DFT results

low-density a-InGaZnO4 (ρ = 5.24 g/cm³), Zn atom (neighbours O at 1.98, 1.99 and 2.01 Å; H at 1.73 Å; nearest metal Ga at 3.13 Å; 1.73 Å from the defect) at interstitial H (charge -1; as H on metal; nearest metals Zn at 1.7 Å, Zn at 1.8 Å, Zn at 3.5 Å, Ga at 3.6 Å and In at 3.7 Å) by r2SCAN ΔSCF (remark: not checked against measurements; a learned potential made the glass; usually not the lowest form at this charge; includes a lasting rearrangement of the glass; without the cell's charged background, about 0.2 eV higher per unit of positive charge) -> Zn 2p binding energy relative to the average for zinc in the defect-free film -0.54 eV